cubic Zr6Co16Ge7(311) surface (space group #225) by r²SCAN → surface energy 2.26 J/m²
orthorhombic Ac2GeO5(001) surface (space group #62) by r²SCAN → surface energy 0.76 J/m²
hexagonal Lu2Se(10-13) surface (space group #194) by r2SCAN+rVV10 → surface energy 1.10 J/m²
huntite-type YGa3(BO3)4 (space group R32), (10-11) surface by r²SCAN → surface energy 0.91 J/m²
monoclinic TlBiP2Se6(10-1) surface (space group #14) by r2SCAN+rVV10 → surface energy 0.27 J/m²
tetragonal Ba8AuBi5(301) surface (space group #82) by r2SCAN+rVV10 → surface energy 0.63 J/m²
chalcopyrite MgSiP2(102) surface by r²SCAN → surface energy 0.91 J/m²
monoclinic RbTaO3(110) surface by r²SCAN → surface energy 0.54 J/m²
monoclinic Tl2PbZrSe4(20-1) surface (space group #15) by r2SCAN+rVV10 → surface energy 0.39 J/m²
tetragonal Cu6ZnFe2Ge3S12(105) surface (space group #82) by r²SCAN (remark: may be polar) → surface energy 0.59 J/m²
monoclinic ordered In0.75Ga0.25N(010) surface (space group #8) by r²SCAN → surface energy 1.48 J/m²
tetragonal Mg7Au2In(118) surface (space group #139) by r2SCAN+rVV10 → surface energy 0.99 J/m²